{"compound": "Ca2LaCu2Zn2Si4", "space_group": "Immm", "method": "r²SCAN", "5d-projected electron count per La site in the occupied bands": 2.3, "lanthanum 5d band centre (filled states only, Fermi level at zero) [eV]": -2.51, "4f-projected electron count per La site in the occupied bands": 0.2, "lanthanum 4f band centre (filled states only, Fermi level at zero) [eV]": -1.76, "3d-projected electron count per Cu site in the occupied bands": 9.7, "copper 3d band centre (filled states only, Fermi level at zero) [eV]": -3.47}
{"compound": "CaAuGa2Al", "space_group": "Imm2", "method": "r²SCAN", "remark": "metallic, and in good metals electrons carry most of the heat", "Pugh's ratio B/G": 2.07, "compressional wave velocity [km s⁻¹]": 4.35, "transverse sound velocity [km s⁻¹]": 2.36, "mean sound speed [km s⁻¹]": 2.63, "Debye temperature (ΘD) [K]": 290, "theoretical minimum κL [W/(m·K)]": 0.69}
{"compound": "Na3Pb2PaSe6", "space_group": "C2/m", "method": "r2SCAN+rVV10", "electron density-of-states effective mass [m_0]": 25, "conduction band effective density of states Nc at 300 K [cm⁻³]": 3.1e+21, "energy offset of the second conduction band from the first [eV]": 0.12, "valence-band hole effective mass [m_0]": 0.67, "mh* (DOS) [m_0]": 1.5, "effective DOS Nv (T = 300 K) [cm⁻³]": 4.8e+19}
{"compound": "Na5AgCl6", "space_group": "C2/m", "method": "r²SCAN", "energy above the convex hull [meV atom⁻¹]": 3, "cohesive energy Ec [eV atom⁻¹]": 3.19, "density [g/cm3]": 2.75}
{"compound": "Zr2Zn3Al", "space_group": "P63/mmc", "method": "r²SCAN", "N(EF) [per eV per atom]": 0.34}
{"compound": "MgFeB4", "space_group": "Pbam", "method": "r²SCAN", "elastic constant C44 [GPa]": 144, "elastic constant C55 [GPa]": 141, "elastic constant C66 [GPa]": 225}
{"compound": "MgNi2IrO6", "space_group": "R3", "method": "r2SCAN+U", "bandgap pressure coefficient αP [meV/GPa]": -11.6, "calculated derivative of the band gap with respect to ln V [eV]": 1.97, "calculated derivative of the smallest direct gap with respect to ln V [eV]": 2.32, "relative change in magnetic moment per unit volumetric strain, (dM/M)/(dV/V)": 0.67, "K [GPa]": 170}
{"compound": "SiI2Br", "space_group": "C2/m", "method": "r2SCAN+rVV10", "energy above the convex hull [meV atom⁻¹]": 8, "cohesive energy Ec [eV atom⁻¹]": 2.83, "density [g/cm3]": 3.87, "ΔHf (incl. SOC) [eV atom⁻¹]": -0.521}
{"compound": "Sr2RhN", "space_group": "P4/mmm", "method": "r2SCAN+rVV10", "average Sr Bader charge [e]": 1.19, "average Rh Bader charge [e]": -0.84, "average N Bader charge [e]": -1.39}
{"compound": "FeTa2S6", "space_group": "Cm", "method": "r2SCAN+rVV10", "shortest Fe–S distance [Å]": 2.32, "shortest Ta–S distance [Å]": 2.43}
{"compound": "MgCu2Ag", "space_group": "Pmmn", "method": "r²SCAN", "N(EF) [per eV per atom]": 0.27}
{"compound": "Sr2Ni8P", "space_group": "Amm2", "method": "r²SCAN", "mean atomic volume [Å³/atom]": 14.6}
{"compound": "Ba9La2S12", "space_group": "C2/m", "method": "r2SCAN+rVV10", "CBM effective mass [m_0]": 0.55}
{"compound": "Na6ZnBr6Cl2", "space_group": "Fm-3m", "method": "r2SCAN+rVV10", "average Na Bader charge [e]": 0.87, "average Zn Bader charge [e]": 1.10, "average Br Bader charge [e]": -0.76, "average Cl Bader charge [e]": -0.89}
{"compound": "SrRh4B4", "space_group": "P42/n", "method": "r²SCAN", "bulk modulus B [GPa]": 203}
{"compound": "TiVCr", "space_group": "I4mm", "method": "r²SCAN", "mean atomic volume [Å³/atom]": 14.5}
{"compound": "YScAl4", "space_group": "F-43m", "method": "r²SCAN", "shear modulus of elasticity [GPa]": 69.8, "Young's modulus [GPa]": 166, "ν": 0.19, "density [g/cm3]": 3.50, "K [GPa]": 89.7, "universal anisotropy index A^U": 0.03}
{"compound": "CsAsO3", "space_group": "P21/c", "method": "r²SCAN", "5p-projected electron count per Cs site in the occupied bands": 6.0, "occupied Cs 5p band centre relative to the VBM [eV]": -5.54, "4s-projected electron count per As site in the occupied bands": 0.5, "occupied As 4s band centre relative to the VBM [eV]": -8.01, "4p-projected electron count per As site in the occupied bands": 1.3, "occupied As 4p band centre relative to the VBM [eV]": -4.17}
{"compound": "In2ZrS3", "space_group": "P21/m", "method": "r2SCAN+rVV10", "bulk modulus B [GPa]": 26}
{"compound": "K3Ag2PbF9", "space_group": "P-3m1", "method": "r²SCAN", "DOS at the Fermi level (SOC included) [per eV per atom]": 0.28}
{"compound": "V2Al3", "space_group": "P4/m", "method": "r²SCAN", "ε′(633 nm)": -0.01, "imaginary permittivity ε″ at 633 nm": 17}
{"compound": "Hf3Sn", "space_group": "P63/mmc", "method": "r²SCAN", "calculated VBM–CBM gap [eV]": 0.00}
{"compound": "YMg2Ga2", "space_group": "I4/mmm", "method": "r²SCAN", "plasma frequency [eV]": 4.30, "root mean square (RMS) electron velocity on the Fermi surface [×10⁵ m/s]": 6.85, "ρ·λ [×10⁻¹⁶ Ω m²]": 19.6, "smallest intraband plasma frequency [eV]": 3.78, "maximum Drude plasma frequency [eV]": 4.54, "ρ0λ along the best axis [×10⁻¹⁶ Ω m²]": 18.6}
{"compound": "Cs2AgF8", "space_group": "C2/m", "method": "r²SCAN", "net magnetization [μB/atom]": 0.09}